Simulation summary

We ran ωB97M-V//ωB97X-D3(BJ) on the gas-phase dissociative ionization e⁻ + CuF(dmap) → CuF + dmap⁺ (rearranged) + 2 e⁻ (dmap: 1-dimethylamino-2-propoxo) (remark: not checked against measurements) and found that its thermochemical threshold at 0 K is 8.16 eV.
We ran r2SCAN-D4//ωB97X-D3(BJ) on the electron-induced loss of a singly charged chlorine cation from gas-phase CoCl(CO)$_3$ leaving neutral Co(CO)$_3$ and 2 free electrons (remark: not checked against measurements; a ground state's spin is unsure) and found that its thermochemical threshold at 0 K is 16.40 eV.
We ran PBE0-D3(BJ)//ωB97X-D3(BJ) on the gas-phase DEA reaction GaH$_2$(NiPr$_2$) + e⁻ → GaH(NiPr$_2$) + H⁻ (remark: not checked against measurements) and found that its thermochemical threshold at 0 K is 2.73 eV.
We ran ωB97M-V//ωB97X-D3(BJ) on the gas-phase dissociative electron attachment e⁻ + TeMe(vinyl) → TeMe + C2H3⁻ (remark: not checked against measurements) and found that its thermochemical threshold at 0 K is 1.89 eV.
We ran B2GP-PLYP-D3(BJ)//ωB97X-D3(BJ) on the gas-phase DEA reaction WCl$_3$ + e⁻ → WCl$_2$ + Cl⁻ (remark: not checked against measurements; a ground state's spin is unsure) and found that its thermochemical threshold at 0 K is 0.99 eV.
When the ionizing electron collision that splits a free SiF molecule to give F + Si⁺ + 2e is calculated with ωB97M-V//ωB97X-D3(BJ) (remark: not checked against measurements), the thermochemical threshold at 0 K is 14.03 eV.
We ran PBE0-D3(BJ)//ωB97X-D3(BJ) on the gas-phase dissociative electron attachment e⁻ + C2F5I → CF2I + CF3⁻ (parent molecule: pentafluoroiodoethane) (remark: not checked against measurements) and found that its thermochemical threshold at 0 K is 2.12 eV.
We ran PBE0-D3(BJ)//ωB97X-D3(BJ) on the gas-phase dissociative ionization e⁻ + SiF3(OPh) → SiF3 + OPh⁺ + 2 e⁻ (remark: not checked against measurements) and found that its thermochemical threshold at 0 K is 13.04 eV.
When the gas-phase DEA reaction ZrOCl$_2$ + e⁻ → ZrCl$_2$ + O⁻ is calculated with CCSD(T)//ωB97X-D3(BJ) (remark: not checked against measurements), the thermochemical threshold at 0 K is 6.32 eV.
We ran CCSD(T)//ωB97X-D3(BJ) on the gas-phase electron-impact dissociative ionization SnCl$_2$(OH) + e⁻ → OH⁺ + SnCl$_2$ + 2e⁻ (remark: not checked against measurements) and found that its thermochemical threshold at 0 K is 14.77 eV.
When the gas-phase ion-pair formation e⁻ + SiF(NMe2)3 → SiF(NMe2)2⁺ + NMe2⁻ + e⁻ is calculated with r2SCAN-D4//ωB97X-D3(BJ) (remark: not checked against measurements), the thermochemical threshold at 0 K is 9.52 eV.
When the gas-phase dissociative electron attachment e⁻ + SiMe2Br2 → SiMe2Br⁻ + Br is calculated with CCSD(T)//ωB97X-D3(BJ) (remark: not checked against measurements), the thermochemical threshold at 0 K is 2.42 eV.